Computed values

reaction N2H4* → NH2NH* + H* on Ru(0001) precovered with 0.6 cymene per nm², 1.59 nm² cell, cymene: p-cymene; RPBE//rev-vdW-DF2 (remark: the clean surface's cell may differ in width); ΔE_a,app (covered − clean), with gas-phase reference states: 0.16 eV
the reaction CH3OH* → CH3O* + H* on Mo(110) precovered with 2.3 (Cp) per nm², 1.75 nm² cell; optB88-vdW//rev-vdW-DF2 (remark: the same calculation in rev-vdW-DF2 missed its lab check on clean surfaces' barriers; the barrier may be too high, as the path starts above the reactants' lowest state; the clean surface's cell may differ in width); ΔE_a,app (covered − clean), with gas-phase reference states: 0.25 eV